Calculated properties

| Compound | Space group | Case | Method | Remark | Result |
|---|---|---|---|---|---|
| wurtzite AlN | - | Ca–Li complex (Ca_{Al}–Li_{Al}), charge -2, spin 1/2, about Cs symmetry, nucleus: Ca with 5 N at 2.16 to 2.78 Å, part of the defect, 2.16 Å from the atom with the most spin | HSE06 | the isotropic part lacks core polarization | isotropic ⁴³Ca hyperfine coupling a -22.2 MHz; anisotropic ⁴³Ca hyperfine constant b (A∥ = a + 2b) -7.28 MHz |
| reaction of adsorbed Al(CH₃)₂Cl with adsorbed CuCl to form adsorbed Al(CH₃)₂Cl₂ and an adsorbed copper atom on Al/Cu-terminated η2-CuAl(001), with cell axes ordered b < c < a | - | - | RPBE//rev-vdW-DF2 | - | E_TS − E_IS, with the reactants adsorbed separately as the initial state 1.16 eV |
| surface reaction CH₃CH₂OH_ads → CH₃CHOH_ads + H_ads on Mo(110) with 3.6 × 10¹⁴ cm⁻² of preadsorbed PF₃ | - | cell cross-section 1.12 nm^2 | rev-vdW-DF2 | this method missed its lab check on clean surfaces' barriers; any barrier to entering the layer is left out | E_TS − E(gas-phase reactant) -0.51 eV |
| H at a regular As–As bond near the interface of Al₂O₃ on In₀.₅Ga₀.₅As(001) with an As-terminated surface | - | 1.2 Å inside In₀.₅Ga₀.₅As from interface 2, where its bottom As-terminated (001) surface meets Al₂O₃ | r2SCAN | one site in one model; a lower state of another sort isn't counted; the passivant doesn't stay bonded at the defect; not checked against measurements | E_bind(H) (relative to the isolated atom, ε_F at the VBM of In₀.₅Ga₀.₅As, positive if exothermic) 2.82 eV; H removal energy referenced to the free atom at E_F = (E_c + E_v)/2 of In₀.₅Ga₀.₅As (positive if bound) 2.73 eV; energy cost of removing the bound H as a free atom with E_F at the conduction band edge of In₀.₅Ga₀.₅As 2.63 eV |
| amorphous In-Ga-Zn oxide (In:Ga:Zn = 1:1:2) | - | O atom (bonded to 2 In and 2 Zn at 1.97 to 2.15 Å), defect-free, quenched sample 8 | r2SCAN with semicore states | such values missed their lab check; a learned potential made the glass | ¹⁷O NMR quadrupolar coupling parameter C_Q -2.15 MHz |
| amorphous Ga-Zn mixed oxide with a molar Ga-to-Zn ratio of 2:1 | - | Ga atom (bonded to 5 O; 3.55 Å from the defect) at an O vacancy holding one H (charge +1; as H on metal; the missing O was bonded to 2 Ga and 2 Zn; nearest metals Zn at 1.9 Å, Ga at 1.9 Å, Zn at 2.4 Å, Ga at 2.4 Å and Zn at 3.4 Å) | LAK on r2SCAN geometries | such values missed their lab check; a learned potential made the glass; the sign means little, as η is near 1 | C_Q (e²qQ/h) of ⁷¹Ga -9.4 MHz |
| SiH₂Cl₂ adsorbed at a fluorinated α-Al₂O₃(1-102) surface carrying 8.2 singly coordinated and 8.2 bridging F atoms per nm² | - | molecular adsorption, coverage 0.82 nm⁻² | HSE06-D3//r2SCAN+rVV10 | not checked against measurements; the surface is metastable, as it has a lower form | ΔE_ads (negative means binding) -0.35 eV |
| α-cristobalite SiO₂(101) slab with 4.9 single Si–OH groups per square nanometer of surface | - | reaction O-GaMe2* + iPrOH → O-GaMe(OiPr)* + CH4 (co-reactant's ligand exchange; following O-H* + GaMe3 → O-GaMe2* + CH4; the grafted Ga is bonded to one O and one OH of the surface), slab area 1.63 nm² per cell | HSE06-D3(BJ)//r2SCAN+rVV10 | not checked against measurements | E_ads before reaction (negative = bound) -1.02 eV; reaction energy after byproduct desorption, relative to the separated reactants -0.96 eV; reaction energy from separated reactants to separated products at the most favorable site found -1.23 eV; reaction energy ΔE from non-interacting reactants to adsorbed products, desorption not included -0.90 eV; energy change on desorption of the product molecule (adsorbed → gas) -0.06 eV |
| the third transition state in the aqueous cleavage of the Si-N bond of Si(NHSiH3)F2-NHSiH3 (a cluster model of silicon nitride) by HF2⁻ | - | 3 further explicit waters, etchant at 1 mol/L, associative path; at this point: Si-O forms | B3LYP-D4/C-PCM | - | r(Si–N_leaving) 1.895 Å; magnitude of the imaginary wavenumber 83 cm-1; silicon–oxygen separation along the forming bond 2.758 Å; angle between the forming bond and the leaving-group bond 71 ° |
| amorphous In₃GaZn₂O₈ capped with amorphous Al₂O₃ | - | O atom (bonded to 3 Al at 1.79 to 1.92 Å; 2.7 Å from the defect's centre; 5.4 Å into the amorphous Al2O3 from the other interface) at an O vacancy with added F (charge +1; 5.1 Å into the amorphous Al2O3 from the interface) in a stack | r2SCAN ΔSCF on HSE06 geometries | atoms' shifts narrowly missed their lab check; one small model of the interface | O 1s XPS peak shift toward higher binding energy from the average position inside the amorphous Al₂O₃ before the defect is introduced 0.86 eV |
| cyclo[C(CH₂CH₂)CHCHCHCH]_ad + O_ad → cyclo[C(CH₂CH)CHCHCHCH]_ad + OH_ad on the (100) surface of Ir | - | - | r2SCAN+rVV10//rev-vdW-DF2 | not checked against measurements | surface reaction energy ΔE, each adsorbate in its own cell -0.62 eV |
| In-Ga-Zn oxide (amorphous, 5:1:6 metal atomic ratio) | - | O atom (bonded to 1 In and 3 Zn; 3.00 Å from the defect) at an O vacancy (charge 0; the missing O was bonded to 4 Zn; nearest metals Zn at 1.5 Å, Zn at 1.6 Å, Zn at 1.7 Å, Zn at 2.9 Å and Zn at 3.2 Å) | LAK on r2SCAN geometries | such values missed their lab check; a learned potential made the glass | ¹⁷O NMR quadrupolar coupling parameter C_Q -1.62 MHz |
| protonolysis reaction Sc(CH₃O)₂Cl(g) + CH₃OH(g) → Sc(CH₃O)₃(g) + HCl(g) | - | - | ωB97X-D3(BJ) | - | r_Sc–O (new bond in product 1) 1.88 Å; Sc–O Mayer bond order in the first product (new bond) 0.87; net atomic charge of Sc in the first product by Hirshfeld partitioning 0.84 e; interatomic distance R(H-Cl) of the newly created bond in the second product 1.28 Å; BO_Mayer(H–Cl) of the new bond in product 2 0.99 |
| wurtzite GaN | P63mc | Li on Ga's site next to interstitial Be, charge +1, spin 1/2, about Cs symmetry, nucleus: Be with 3 N at 1.62 to 1.75 Å and 1 Li at 1.93 Å, part of the defect, 3.0 Å from the atom with the most spin | HSE06 | - | isotropic ⁹Be HFCC a_iso 0.27 MHz; axial hyperfine constant (A∥ − a_iso)/2 of the ⁹Be nucleus -0.32 MHz; beryllium-9 nuclear quadrupole coupling constant (NQCC) 2.18 MHz; asymmetry parameter of the electric-field-gradient (EFG) tensor 0.46; Voronoi spin population of the atom -0.002 electrons; l = 1 component of the spin population in the atom's PAW sphere -0.002 electrons |
| diffusion of the Al self-interstitial along the coincidence interface of NiAl(110) with Ta-terminated WC-type TaN(0001) | - | 13:20 lattice match, 16.1° rotation, strains of 1.5% and -0.6% in TaN | r2SCAN | this method missed its lab check; an idealized interface; a path might leave an antisite behind | activation energy for migration along [001] 1.72 eV; activation energy for migration along [1-10] 1.72 eV |
| C | Fd-3m | O on C's site next to O on C's site, charge +1, spin 1/2, about Cs symmetry, nucleus: C with 4 C at 1.49 to 1.55 Å, 1.49 Å from the atom with the most spin | PBEsol on HSE06 geometries | - | carbon-13 contact hyperfine coupling -15.6 MHz; ¹³C anisotropic hyperfine parameter b (A∥ = a + 2b) 1.02 MHz; Voronoi spin population of the atom 0.001 electrons |
| amorphous In-Zn mixed oxide with a molar In-to-Zn ratio of 1:3 | - | H on metal at an O vacancy holding two H (charge +2) | r2SCAN | such values missed their lab check, which had only other elements; a learned potential made the glass | absolute ²H quadrupole coupling constant C_Q, averaged over 7 sites 0.047 MHz; magnitude of the ²H NQCC C_Q, lowest of 7 sites 0.037 MHz; ²H quadrupole coupling e²qQ/h (C_Q), largest magnitude among 7 sites 0.068 MHz; 1σ dispersion in the magnitude of C_Q (e²qQ/h) for ²H over 7 sites 0.010 MHz |
| am-HfO₂ with a surface OH concentration of 6.7 per nm² | - | S atom (bonded to O and 2 Cl) of intact adsorbed SOCl2, surface concentration Γ = 0.84 nm⁻² | r2SCAN ΔSCF on r2SCAN+rVV10 geometries | not checked against measurements; one small patch, and a learned potential made the glass; at best metastable, as a reacted form is lower | initial-state S 2p3/2 core-level shift vs. S bonded to O and 2 Cl in gas-phase SOCl₂ -0.05 eV |
| reaction Ru(acac)2(CO)2* → Ru(CH3C(O)CHC(CH2)O)(acac)(CO)2* + H* on Ru(10-15) precovered with 1.2 acac per nm² | - | 1.69 nm² cell, acac: acetylacetonate | harmonic transition-state theory on optB88-vdW//rev-vdW-DF2 | the same calculation in rev-vdW-DF2 missed its lab check on clean surfaces' barriers; any barrier to entering the layer is left out; may be too fast, as any rise to the separated fragments isn't counted | common logarithm of the reaction probability per surface collision from the gas phase at 300 °C, layer blocking not included 0.0 |
| the gas-phase ligand exchange In(CH3)3 + TiCl4 → In(CH3)2Cl + Ti(CH3)Cl3 | - | - | r2SCAN-D4//ωB97X-D3(BJ) | not checked against measurements | reaction enthalpy ΔH_r (298 K) -3.7 kJ mol⁻¹ |
| IrSi | Pnma, no. 62 | S in an interstitial position, lowest-energy site, S coordinated by 1 Si and 3 Ir, host Si pushed off lattice sites, S from H₂S with H₂ released | r2SCAN+rVV10 on rescaled r2SCAN geometries | not checked against measurements | heat of solution without zero-point correction 2.99 eV; ΔE_sol (with r2SCAN ZPE correction) 2.94 eV |
| SiC | P6₃mc, no. 186 | N interstitial at the Si-core 30° basal Shockley partial dislocation, 4H polytype, Burgers vector 1/3⟨1-100⟩, line along ⟨11-20⟩, glide plane (0001), core structure: glide set, with its core atoms paired along the line, one defect per 12.3 Å of line | HSE06 on r2SCAN geometries | not checked against measurements | ground-state charge of the core-segregated defect with E_F at the middle of the band gap 1 e; most stable charge state in the bulk with the Fermi level at mid-gap 0.00 e; charge transition level ε(+1/-1) at the dislocation core, relative to the bulk VBM 1.90 eV; (+3/+1) transition level above the bulk valence band maximum for the defect in bulk material 0.67 eV; (+1/0) transition level above the bulk valence band maximum for the defect in bulk material 0.96 eV; (0/-1) transition level above the bulk valence band maximum for the defect in bulk material 1.99 eV |
| BeO (0001) surface | P6₃mc, no. 186 | structure: wurtzite, slab: 21.9 Å, cut: stepped, surface cell: 5.39 × 5.39 Å, cell angle: 60°, site: Be on one of the two faces, depth below the outermost atom: 0.11 Å | r2SCAN | may depend on the slab's thickness | partial charge from Bader analysis 1.73 e; shortest Be-O interatomic distance 1.547 Å |
| the gas-phase protolysis MoF5 + CH3OH → Mo(CH3O)F4 + HF | - | - | ωB97X-D3(BJ) | - | length of the first reactant's molybdenum–fluorine bond undergoing reaction 1.81 Å; MBO of the reacting Mo–F bond in reactant 1 0.96; Hirshfeld atomic charge on molybdenum in reactant 1 1.08 e; internuclear distance of the reacting H–O bond in the second reactant 0.96 Å; BO_Mayer(H–O) of the reacting bond in reactant 2 0.98 |
| In₂O₃ (amorphous) | - | O atom (bonded to 4 In; 3.11 Å from the defect) at an O vacancy (charge +2; the missing O was bonded to 3 In; nearest metals In at 2.1 Å, In at 2.2 Å, In at 2.5 Å, In at 3.4 Å and In at 3.8 Å) | r2SCAN | not checked against measurements; a learned potential made the glass; without the cell's charged background, about 0.2 eV higher per unit of positive charge; with the core hole its sign may differ | initial-state O 1s binding energy relative to the average for oxygen in the defect-free film 0.12 eV; initial-state ΔBE(O 1s) vs. the same atom without the defect 0.01 eV |
| Cu(111) (clean surface) | - | Al atom (bonded to 9 Cu of the surface) of the adsorbed product of the step AlMe* → Al* + Me* (earlier: AlMe3 monomer dissociates at its bond to Me, then the fragment gives Me to the face), surface concentration Γ = 1.14 nm⁻² | PBEsol ΔSCF on r2SCAN+rVV10 geometries | not checked against measurements; the product may have lower forms | core-level Al 2p3/2 binding-energy shift (relative to Al bonded to 3 C in gaseous AlMe3, after adding the adsorbate-free surface's work function) -1.90 eV |
| free-standing ZrO₂ slab (parent phase: polar orthorhombic Pca21, orientation: (111), cation layers: 6) | - | c-axis polarization, per 46 Å² cell: 1 extra OH⁻ on the positive side, 1 extra H⁺ on the negative side | one-shot HSE06 on r2SCAN+rVV10 orbitals and geometries | not checked against measurements; sensitive to the arrangement of H; the k-mesh can miss a band edge | electron affinity of the P+ face measured from the bulk E_C 2.02 eV; E_vac − E_CBM(bulk) at the negative polar face 1.58 eV |
| reactant adduct of the vapor-phase abstraction step Al(CH₃)₂Cl + GeH₃ → Al(CH₃)₂ + GeH₃Cl | - | multiplicity = 2 | ωB97X-D3(BJ) | - | relative entropy at 298 K and 1 bar (vs. separated reactants) -133.4 J/(mol K); internuclear distance R(Al–Ge) of the additional bond between the two reactant fragments 2.77 Å; Al–Ge Mayer BO (additional inter-reactant bond) 0.35; Σq_Hirshfeld (atoms of reactant 1) -0.17 e; spin density summed over the first reactant's atoms 0.32 |
| the reaction SiH2Cl2* → SiH2Cl* + Cl* on Ru/Si-terminated CsCl-type RuSi(110) precovered with 16.5 Ru per nm² | - | 0.97 nm² cell | optB88-vdW//rev-vdW-DF2 | not checked against measurements; the program warned about an electronic state; an adsorbed state may be short-lived; it may split as it lands; the surface itself rearranges | surface reaction energy ΔE, each adsorbate in its own cell -2.11 eV |
| (111)-oriented polar orthorhombic Hf₀.₅Zr₀.₅O₂ (space group Pca2_1) between short-circuited (0001)-oriented ruthenium electrodes | - | 6 cation planes thick, ordered alloy, hcp Ru strained to fit the film, abrupt single-domain model, polarization counted from cubic fluorite, polarized from bottom to top, with one added O atom just under cation plane 3 from the bottom (by its place in the cubic fluorite), one per 45 Å², neutral cell | r2SCAN+rVV10 | not checked against measurements; the defect may be spread over several sites | added-O to nearest-Zr distance (relaxed) 2.25 Å; distance from the added O to the nearest O (after relaxation) 2.50 Å; added-O to nearest-Hf distance (relaxed) 2.02 Å |
| gas-phase abstraction by CH₃ from Nb(N(CH₃)₂)5, giving Nb(CH₃NCH₂)(N(CH₃)₂)4 + CH₄ | - | - | PBE0-D3(BJ)//ωB97X-D3(BJ) | the same calculation in ωB97M-V missed its lab check on transition metals' reaction enthalpies | reaction enthalpy ΔH_r (298 K) -107.8 kJ mol⁻¹ |
| sphalerite-type CdTe | - | vacancy–H complex (V_{Te}–Hᵢ), charge +1, C2v symmetry, local vibrational mode: the 2nd highest of 3, a bend or wag of H across its bonds to Cd and Cd | HSE06 at r2SCAN's lattice | - | harmonic frequency calculated in the 64-atom host supercell with one k-point 656 cm-1 |